Calculated properties

crystal  symmetry  functional  principal component of the electric field gradient at the magnesium site [×10²¹ V/m²]  (Vxx − Vyy)/Vzz at the Mg site  Mg NQCC (absolute value) [MHz]  highest pure quadrupole resonance frequency of magnesium [MHz]  principal component of the electric field gradient at the rhodium site [×10²¹ V/m²]  (Vxx − Vyy)/Vzz at the Rh site
Mg2Pt9Rh  P4/mmm  r²SCAN  -0.07  0.00  0.349  0.105  1.62  0.00